Simulation summary

CeCdF6 (space group R-3) / DD-r²SCANH with spin-orbit coupling / theoretical band gap 8.3 eV
BiAlI₄Br₂ (space group P1̄, #2) / HSE06 / theoretical band gap 3.2 eV
Sr4CuSbTe3 (space group P63/mmc) / r²SCAN+rVV10 / E_form -1.6 eV/atom
HfTaP2 (space group Pmmn) / r2SCAN / net spin moment 0.0 μB per atom